Crystal	Symmetry	Case	Method	Result
RuCo₂Ni₂	R3̄m	(0001) biaxial strain, ε = -0.8%	DFT-r2SCAN	lattice constant a 2.516 Å; lattice constant c 30.83 Å; density 9.917 g/cm³; mean distance to the nearest neighbour 2.477 Å; shortest distance from Ru to its first shell of neighbours 2.516 Å; longest distance from Ru to its first shell of neighbours 2.581 Å
Ga₃AlAsSb₃	P3m1	-	PET-OMAD-S (machine-learned potential)	energy of formation -0.14 eV per atom